Calculated properties

Task: estimate the PBE+D3(BJ) result for PbCdO2 (space group P4mm, #99) (remark: doubtful).
Answer: CBM effective mass 0.69 mₑ

Q: What does LDA (VWN) give for Pb4SSe2Te (space group C2/m, #12) (remark: doubtful)?
A: The CBM effective mass is 0.11 mₑ.

Task: estimate the DFT-PBEsol result for Ca2ZnN2 (space group I4/mmm) (+0.8% biaxial strain in the (001) plane).
Answer: CBM effective mass 1.26 mₑ

Q: What does DFT-r2SCAN give for PbCaHfZrO6 (space group F-43m)?
A: The CBM effective mass is 0.39 mₑ.

Q: What does DFT-PBEsol give for PZT 50/50 (space group P4/mmm, #123) (remark: doubtful: the differences between the cells may be largely numerical noise or rounding)?
A: The CBM effective mass is 0.74 mₑ.

Q: What does DFT-PBEsol give for MgCd3ZnTe5 (space group Cm)?
A: The CBM effective mass is 0.09 mₑ.

Q: What does DFT (LDA) give for AlIn2P2As (space group P3m1, #156) (-3% equibiaxial strain in (0001))?
A: The CBM effective mass is 0.07 mₑ.

Task: estimate the DFT-PBEsol result for Sn2HfMg3O9 (space group P4/mmm, #123).
Answer: CBM effective mass 0.24 mₑ

Q: What does DFT-PBEsol give for AgCs3O (space group P63/mmc, #194) (-2% equibiaxial strain in (10-10)) (remark: doubtful)?
A: The CBM effective mass is 0.54 mₑ.

Q: What does rSCAN give for silver sulfide bromide (space group R3, #146) (in the unit cell of Ag3SI)?
A: The CBM effective mass is 0.20 mₑ.

Q: What does DFT-PBE give for SnSi5C6 (space group P3m1, #156)?
A: The CBM effective mass is 0.45 mₑ.

Task: estimate the DFT-PBEsol result for Y2PbSnO6 (space group R-3) (remark: doubtful).
Answer: CBM effective mass 0.84 mₑ

Task: estimate the DFT-r2SCAN result for Hf3ZrS8 (space group P2/m) (remark: doubtful).
Answer: CBM effective mass 0.59 mₑ

Task: estimate the revPBE result for h-BN (space group P63/mmc) (-1.6% uniaxial strain along [11-20]) (remark: doubtful: the cell may not be fully relaxed).
Answer: CBM effective mass 0.52 mₑ

Q: What does DFT-r2SCAN give for TaLu2PO8 (space group Cm, #8)?
A: The CBM effective mass is 1.32 mₑ.

In the lab, AlSb (F-43m) shows an electron mass of 0.3 m_e (mean value).
Task: estimate the r2SCAN+rVV10 result for zinc-blende aluminum antimonide.
Answer: CBM effective mass 0.30 mₑ